[LDA] wurtzite Al0.75Sc0.25N with B on 8.33% of the cation sites, (0001) film at -1% biaxial strain, one quasi-random Al32Sc12B4N48 cell (remark: the same calculation in r2SCAN+rVV10 missed its lab check): electromechanical coupling kt² = 15.4 %
[binary-encounter-Bethe (BEB) theory on Hartree-Fock orbitals with an ωB97M-V threshold] gaseous ZnEt2, name: diethylzinc (DEZ) (remark: not checked against measurements): total electron-impact ionization cross section at 10 eV = 0.241 Å², total electron-impact ionization cross section at 12 eV = 0.722 Å², total electron-impact ionization cross section at 15 eV = 2.06 Å², total electron-impact ionization cross section at 20 eV = 5.24 Å², total electron-impact ionization cross section at 30 eV = 9.77 Å², total electron-impact ionization cross section at 50 eV = 13.5 Å²
[HSE06//r2SCAN+rVV10] initially bare (110)-oriented rutile TiO2 after a surface uptake of 1.7 × 10¹⁴ HF/cm², removal of one surface atom as H2O(g), 1.15 nm² cell (remark: not checked against measurements; a rebuilt layer, which a real surface needn't reach; an upper bound; sensitive to the slab's thickness): removal energy (at the easiest site found, with any ligands taken from the surface) = 0.98 eV
[r2SCAN] amorphous In-Ga-Zn oxide (In:Ga:Zn = 2:2:1), O atom (neighbours Ga at 1.86 Å (which has 4 O), Ga at 1.88 Å (4 O), In at 2.18 Å (5 O)), defect-free, quenched sample 6 (remark: not checked against measurements; a learned potential made the glass): initial-state O 1s binding-energy shift (relative to its element's mean in the defect-free film) = 0.08 eV
[r2SCAN] t-Hf0.5Zr0.5O2:Sc (P42/nmc) with 6.25% Sc on the cation sublattice and 1.56% charge-compensating V_O on the O sublattice, stress-free, one quasi-random Hf15Zr15Sc2O63 cell (remark: the same calculation in r2SCAN+rVV10 missed its lab check; functionals disagree widely): mean static permittivity (at fixed strain) = 81.7, lowest principal static permittivity (at fixed strain) = 19.3, middle principal static permittivity (at fixed strain) = 72.7, highest principal static permittivity (at fixed strain) = 153.2
[LDA] TiO2:Y (rutile, 2 Y_Ti + 1 V_O in 8 f.u.), lowest arrangement found, (110) film at +2% biaxial strain, space group Imm2, the ideal rutile cell's axes a ≤ b (remark: not checked against measurements; for one orientation of the dopants; undoped rutile TiO2 comes out much too soft; includes local shifts around the defects): mean polar displacement of Ti along a = 0.067 Å, mean polar displacement of Ti along b = 0.067 Å, mean polar displacement of Ti along c = 0.000 Å, ionic polarization from formal charges = 8.8 μC/cm²
[HSE06+rVV10 on r2SCAN+rVV10 geometries] Fe single atom on free-standing 1L h-BN with a four-atom vacancy cluster (one N plus three neighbours) terminated by 6 H, one per rim atom (remark: the same calculation in r2SCAN+rVV10 missed its lab check): binding energy (at its deepest site, against the free atom, positive if bound) = 0.12 eV, energy relative to the free atom (at the transition state for passing through) = 0.67 eV, energy relative to an adatom on the pristine sheet (at its deepest site) = -0.13 eV, energy relative to an adatom on the pristine sheet (at the transition state for passing through) = 0.66 eV
[HSE06 on r2SCAN geometries] amorphous In-Ga-Zn oxide (In:Ga:Zn = 2:1:1), Zn atom (bonded to 4 O at 1.92 to 2.06 Å), defect-free, quenched sample 6 (remark: such values missed their lab check; a learned potential made the glass): quadrupole coupling C_Q of ⁶⁷Zn = 13.6 MHz
[RPBE//rev-vdW-DF2] CN-covered Si-terminated NbSi2(10-12), 1.53 nm² cell (remark: not checked against measurements; the surface itself rearranges): mean formation energy per adsorbate (10.4 per nm², against CH4(g), NH3(g) and H2(g)) = 2.98 eV
[r2SCAN+rVV10] (La,Ta)-codoped HfO2 in the non-polar Pbcn phase, with La on 3.12% and Ta on 3.12% of cation sites, stress-free, one quasi-random Hf30LaTaO64 cell (remark: not checked against measurements): shortest edge of the pseudocubic cell = 4.923 Å, middle edge of the pseudocubic cell = 5.214 Å, longest edge of the pseudocubic cell = 5.715 Å
[rev-vdW-DF2] decomposition of surface-bound CO2 to surface-bound CO and oxygen adatom on Co(0001): O-C distance in the transition state (breaking bond) = 1.59 Å, magnitude of the transition state's imaginary frequency (rigid slab) = 375 cm-1, net Bader charge on the adsorbate in the transition state = -0.87 e, zero-point correction to the forward barrier = -0.07 eV
[DD-PBE0 on HSE06 geometries] InGaZnO4 (indium gallium zinc oxide) (P2/m), N–Al complex (N_O–Al_Ga), Ga and Zn ordered in rows, charge +2, spin 1/2, on the O site with 2 Ga and 2 Zn at a mean 1.99 Å, about Cs symmetry, nucleus: Ga with 5 O at 1.87 to 2.17 Å, 4.23 Å from the atom with the most spin, mean of 2 alike: quadrupole coupling eQVzz/h of ⁶⁹Ga = -10.2 MHz, net spin on the atom (in its Voronoi cell) = 0.000 electrons